{"compound": "trigonal ZnNbF6", "space_group": "P312, no. 149", "system": "at 20 GPa", "method": "DFT-PBEsol", "volume per atom [A^3/atom]": 10}